crystal, space group, functional, magnetization M [Bohr magnetons per atom]
Na2Ni2FeO6, C2/m, r2SCAN+U, 0.00
Ti3V5O16, "Cm, No. 8", r2SCAN+U, 0.21